Simulation summary

DFT-r2SCAN run on Ce_Zn-doped Zn2SnO4 (P4122) at 12.5% site fraction, 3.1×10²¹ Ce/cm³, periodic array of neutral dopants, site beside 4 O, at the undoped r2SCAN lattice, no spin-orbit coupling (remark: not checked against measurements) finished: Ce contribution to the conduction band minimum = 2.5 %, spin splitting at the bottom of the conduction band (E_minority − E_majority) = 0.019 eV